Task: estimate the HSEsol+SOC result for CaIrZn$_{2}$ (Cmcm).
Answer: electronic DOS in a window of about ±0.4 eV centered on the Fermi energy 0.378 states/eV per atom